Simulation summary

As at the Al position in wurtzite AlN in #186 (q = -1, S = 1/2, n_def = 1 × 10²⁰ cm⁻³, no scattering by free electrons or holes) was studied in PBEsol (partly with r2SCAN force constants) + T-matrix and Boltzmann transport (remark: the same calculation in r2SCAN missed its lab check on dopants that give free carriers; leaves out scattering by the defect's spin or reorientation; from a small supercell, whose images affect the defect strongly), where its average phonon-defect scattering rate at 2 THz due to the mass difference only equals 0.51 ns⁻¹, its average phonon-defect scattering rate at 3 THz due to the mass difference only equals 3.6 ns⁻¹, its average phonon-defect scattering rate at 4 THz due to the mass difference only equals 20 ns⁻¹, its average phonon-defect scattering rate at 6 THz due to the mass difference only equals 150 ns⁻¹, its average phonon-defect scattering rate at 8 THz due to the mass difference only equals 60 ns⁻¹ and its average phonon-defect scattering rate at 12 THz due to the mass difference only equals 51 ns⁻¹.
La at the Be position in bromellite (BeO) (net charge +1 per defect, number density 1 x 10^20/cm^3, scattering by free charge carriers excluded) was studied in r2SCAN + T-matrix and Boltzmann transport (remark: this method missed its lab check on dopants that give free carriers), where its average phonon-defect scattering rate at 3 THz due to the mass difference only equals 46 ns⁻¹, its average phonon-defect scattering rate at 4 THz due to the mass difference only equals 750 ns⁻¹, its average phonon-defect scattering rate at 6 THz due to the mass difference only equals 100 ns⁻¹, its average phonon-defect scattering rate at 8 THz due to the mass difference only equals 52 ns⁻¹, its average phonon-defect scattering rate at 12 THz due to the mass difference only equals 48 ns⁻¹ and its average phonon-defect scattering rate at 16 THz due to the mass difference only equals 58 ns⁻¹.
Within r2SCAN + T-matrix and Boltzmann transport, Gd at the Ga position in GaInZnO₄ in #160 (ordered model, charge q = 0, n_def = 1×10²⁰ cm⁻³) (remark: this method missed its lab check; the real, disordered material conducts heat much less well) is found to have an average phonon-defect scattering rate at 0.5 THz due to the mass difference only of 0.0096 ns⁻¹, an average phonon-defect scattering rate at 1 THz due to the mass difference only of 0.17 ns⁻¹, an average phonon-defect scattering rate at 1.5 THz due to the mass difference only of 1.1 ns⁻¹, an average phonon-defect scattering rate at 2 THz due to the mass difference only of 3.6 ns⁻¹, an average phonon-defect scattering rate at 3 THz due to the mass difference only of 8.1 ns⁻¹ and an average phonon-defect scattering rate at 4 THz due to the mass difference only of 40 ns⁻¹.
Mn at the In position in bixbyite In₂O₃ (indium site with C2 site symmetry, charge +2, 2 unpaired electrons, no scattering by free carriers, 1e20 defects per cm³) was studied in HSE06 (partly with r2SCAN force constants) + T-matrix and Boltzmann transport (remark: the same calculation in r2SCAN missed its lab check on dopants that give free carriers; leaves out scattering by the defect's spin or reorientation), where its average phonon-defect scattering rate at 0.5 THz due to the mass difference only equals 0.0039 ns⁻¹, its average phonon-defect scattering rate at 1 THz due to the mass difference only equals 0.060 ns⁻¹, its average phonon-defect scattering rate at 1.5 THz due to the mass difference only equals 0.30 ns⁻¹, its average phonon-defect scattering rate at 2 THz due to the mass difference only equals 0.94 ns⁻¹, its average phonon-defect scattering rate at 3 THz due to the mass difference only equals 5.4 ns⁻¹ and its average phonon-defect scattering rate at 4 THz due to the mass difference only equals 22 ns⁻¹.
Cl at the O position in α-Ga₂O₃ (net charge +1 per defect, number density 1 x 10^20/cm^3, scattering by free charge carriers excluded) was studied in r2SCAN + T-matrix and Boltzmann transport (remark: this method missed its lab check on dopants that give free carriers), where its average phonon-defect scattering rate at 1.5 THz due to the mass difference only equals 0.017 ns⁻¹, its average phonon-defect scattering rate at 2 THz due to the mass difference only equals 0.055 ns⁻¹, its average phonon-defect scattering rate at 3 THz due to the mass difference only equals 0.28 ns⁻¹, its average phonon-defect scattering rate at 4 THz due to the mass difference only equals 0.74 ns⁻¹, its average phonon-defect scattering rate at 6 THz due to the mass difference only equals 0.96 ns⁻¹ and its average phonon-defect scattering rate at 8 THz due to the mass difference only equals 10 ns⁻¹.
Within HSE06 (partly with r2SCAN force constants) + T-matrix and Boltzmann transport, As at the O position in monoclinic ZrO₂ in #14 (O_3c site, defect charge +5, As relaxed to an interstitial-like position next to the vacated site, n_def = 1×10²⁰ cm⁻³, without scattering by free carriers) (remark: the same calculation in r2SCAN missed its lab check on dopants that give free carriers; the host's anharmonic force constants fit less well than usual) is found to have an average phonon-defect scattering rate at 1.5 THz due to the mass difference only of 0.32 ns⁻¹, an average phonon-defect scattering rate at 2 THz due to the mass difference only of 1.7 ns⁻¹, an average phonon-defect scattering rate at 3 THz due to the mass difference only of 50 ns⁻¹, an average phonon-defect scattering rate at 4 THz due to the mass difference only of 33 ns⁻¹, an average phonon-defect scattering rate at 6 THz due to the mass difference only of 38 ns⁻¹ and an average phonon-defect scattering rate at 8 THz due to the mass difference only of 29 ns⁻¹.